Computed values

According to r2SCAN+U+rVV10, Cs2LiMoCl6 (P-3m1) has a ΔE_f of -1.9 eV/atom. At the r2SCAN meta-GGA level, YMn8Fe4 (Cm) shows a ΔE_f of 0.0 eV/atom. According to r2SCAN meta-GGA, PbLiCsTe₂ (No. 119) has a ΔE_f of -0.9 eV/atom. At the r2SCAN meta-GGA level, titanium(IV) nitride (No. 12) shows a ΔE_f of -1.6 eV/atom. According to r2SCAN meta-GGA, zirconium carbosulfide (No. 166) has a ΔE_f of -1.5 eV/atom. At the r2SCAN meta-GGA level, BeLiAs (No. 160) shows a ΔE_f of -0.5 eV/atom. According to r2SCAN+rVV10, Rh₂NaAs₂ (No. 139) has a ΔE_f of -0.6 eV/atom. At the r2SCAN meta-GGA level, Cu2Sb-type ZnMnSb shows a ΔE_f of 0.0 eV/atom. At the optB86b-vdW level, Ag₂NO₃ (No. 121) shows a ΔE_f of -0.2 eV/atom. At the r2SCAN meta-GGA level, Sr2CaAg2 (P4/mbm) shows a ΔE_f of -0.2 eV/atom. At the r2SCAN meta-GGA level, potassium tetraperoxotantalate (No. 121) shows a ΔE_f of -1.6 eV/atom. According to r2SCAN+rVV10, lutetium fluoride (No. 176) has a ΔE_f of -4.4 eV/atom. In experiments on LuF3 (Pnma), the formation enthalpy is -1680 kJ/mol. According to r2SCAN meta-GGA, sodium tungstate (No. 227) has a ΔE_f of -2.3 eV/atom. Measurements on it find a formation enthalpy of -1544.7 kJ/mol (single crystal, 298.15 K, solution calorimetry). At the DFT (PBE) level, HfSeS (No. 156) shows a ΔE_f of -1.5 eV/atom. According to r2SCAN+D4, NH₄PCl₄ (No. 1) has a ΔE_f of -0.7 eV/atom. According to r2SCAN+U, RuNiAsO₆ (No. 149) has a ΔE_f of -1.3 eV/atom.